| Formula | Space group | System | Theory | Remark | Result |
|---|---|---|---|---|---|
| C4H6N4O3S2 | P-1 | (100) biaxial strain, ε = -1.5% | rVV10 | doubtful | electron band mass 2.99 m_e |
| Mn2Au3 | I4/mmm | +3% biaxial strain in the (001) plane | DFT (LDA) | - | magnetic moment per atom 1.56 μ_B/atom |
| Ca2SnSe4 | Cmmm | - | DFT-PBEsol | - | formation energy -1.27 eV atom⁻¹ |
| Rb2NbCl6 | Fm-3m | in the Rb2NbBr6 lattice | BEEF-vdW | - | electronic DOS in a window of about ±0.2 eV centered on the Fermi energy 1.559 states/eV per atom |